Calculated properties

## perovskite KTaO3, (111) film at -2% biaxial strain, space group R-3m
DFT (LDA) results
remark: not checked against measurements
ΔE<sub>strain</sub> relative to the unstrained structure: 58.8 meV per formula unit
average in-plane stress σ<sub>avg</sub> (> 0 for tension): -7.7 GPa

## Ruddlesden-Popper Ba4Hf3O10, (001) film at +2% biaxial strain, space group Cmce
DFT (LDA) results
remark: not checked against measurements; functionals give different space groups
ΔE<sub>strain</sub> relative to the unstrained structure: 208.7 meV per formula unit
average in-plane stress σ<sub>avg</sub> (> 0 for tension): 6.3 GPa